First-principles data

According to r²SCAN, a (001) slab of Mo5OsGaSi (P4mm, tetragonal) (slab: large) has a DFT-r2SCAN H2O adsorption energy of -0.85 eV, a DFT-r2SCAN NH3 adsorption energy of -1.40 eV and an E_ads(H2O) − E_ads(NH3) (r2SCAN) of 0.55 eV.
According to r²SCAN, a (011) slab of CaNiO3 (Pnma, orthorhombic) has a DFT-r2SCAN H2O adsorption energy of -0.87 eV.